Calculations on Chevrel phase Mo$_6$InSe$_8$ [R$\bar{3}$, rhombohedral] with r2SCAN meta-GGA yield a unit-cell parameter a referred to hexagonal axes of 9.663 Å and a c (hexagonal axes) of 12.066 Å.

With r2SCAN meta-GGA, we obtain for Ca+Zr co-substituted GaN in the zinc blende structure (cation site fractions: Ca 12.5%, Zr 12.5%) (stress-free, one quasi-random Ga36Ca6Zr6N48 cell) (remark: not checked against measurements) a cell parameter a of 4.653 Å.

Calculations on Pca21 Y:ZrO$_2$ (6.25% Y on the cation sublattice, 1.56% compensating V_O on the O sublattice, dopants filling adjacent (001) cation planes in sequence) (stress-free, Zr30Y2O63 cell) with r2SCAN meta-GGA yield a cell parameter a of 5.279 Å, a cell parameter b of 5.094 Å and a lattice constant c of 5.130 Å.

With r2SCAN meta-GGA, we obtain for wurtzite GaN with 12.5% Mg and 12.5% Hf on the cation sublattice (stress-free, one quasi-random Ga36Mg6Hf6N48 cell) (remark: not checked against measurements) a cell parameter a of 3.262 Å and a lattice constant c of 5.210 Å.

Calculations on the RP-type layered perovskite Ba$_3$Zr$_2$O$_7$ ((001) film at -2% biaxial strain, space group Ccce, the ideal Ruddlesden-Popper cell's axes a ≤ b) with r²SCAN+rVV10 (remark: not checked against measurements) yield a lattice parameter along the a axis of 4.108 Å, a unit-cell edge length b of 4.108 Å, a lattice parameter c of 22.148 Å, a volume per f.u. of 186.84 Å³ and an average inter-octahedral bond angle at the shared anions of 172.0 °.

Calculations on rock-salt GaN doped with 16.7 at.% Er (cation basis) (stress-free, one quasi-random Ga40Er8N48 cell) with r²SCAN+rVV10 (remark: not checked against measurements) yield a cell parameter a of 4.404 Å.

Calculations on layered hexagonal phase of GaN with a scandium cation fraction of 45.8%, constrained to stay flat (stress-free, one quasi-random Ga26Sc22N48 cell) with r²SCAN+rVV10 yield a cell parameter a of 3.505 Å and a lattice constant c of 4.509 Å.

With HSE06 hybrid DFT, we obtain for wurtzite AlN with 2.08% Li and 4.17% Hf on the cation sublattice (stress-free, one quasi-random Al45Hf2LiN48 cell) (remark: not checked against measurements) a cell parameter a of 3.131 Å and a lattice constant c of 4.977 Å.

Calculations on wurtzite Al$_{0.75}$Sc$_{0.25}$N:Mg (12.5% of cation sites) with compensating N vacancies (4.17% of N sites) (stress-free, one quasi-random Al30Sc12Mg6N46 cell) with DFT (PBEsol) (remark: not checked against measurements) yield a cell parameter a of 3.279 Å and a lattice constant c of 4.984 Å.

With DFT-LDA, we obtain for wurtzite AlN with Be on 8.33% of the cation sites and Ti on 8.33% of the cation sites (stress-free, one quasi-random Al40Be4Ti4N48 cell) (remark: not checked against measurements) a cell parameter a of 3.090 Å and a lattice constant c of 4.892 Å.

Calculations on Gd-doped wurtzite Al$_{0.75}$Sc$_{0.25}$N with Gd on 4.17% of cation sites (stress-free, one quasi-random Al34Sc12Gd2N48 cell) with DFT-LDA (remark: not checked against measurements) yield a cell parameter a of 3.231 Å and a lattice constant c of 4.973 Å.

With DFT-LDA, we obtain for Lu-doped wurtzite GaN with Lu on 50% of cation sites (stress-free, one quasi-random Ga24Lu24N48 cell) (remark: not checked against measurements) a cell parameter a of 3.438 Å and a lattice constant c of 5.160 Å.

Calculations on layered hexagonal AlN (layers constrained to be planar) with 8.33% of all cations replaced by Y, exclusively in alternate basal planes (stress-free, Al44Y4N48 cell) with DFT (PBEsol) (remark: not checked against measurements) yield a cell parameter a of 3.353 Å and a lattice constant c of 4.271 Å.

With r²SCAN+rVV10, we obtain for polar orthorhombic (Pca2_1) ZrO$_2$, Gd on 3.12% of cation sites, Ga on 3.12% of cation sites, compensating O vacancies on 1.56% of O sites (stress-free, one quasi-random Zr30GdGaO63 cell) (remark: not checked against measurements) a cell parameter a of 5.264 Å, a cell parameter b of 5.072 Å and a lattice constant c of 5.098 Å.

With DFT-LDA, we obtain for polar orthorhombic (Pca21) ZrO2 with Mg on 3.12% of the cation sites and Nb on 6.25% of the cation sites (stress-free, one quasi-random Zr29Nb2MgO64 cell) (remark: not checked against measurements) a cell parameter a of 5.203 Å, a cell parameter b of 4.999 Å and a lattice constant c of 5.020 Å.

With DFT-LDA, we obtain for wurtzite Al0.67Sc0.33N with Lu on 8.33% of the cation sites (stress-free, one quasi-random Al28Sc16Lu4N48 cell) (remark: not checked against measurements) a cell parameter a of 3.304 Å and a lattice constant c of 4.910 Å.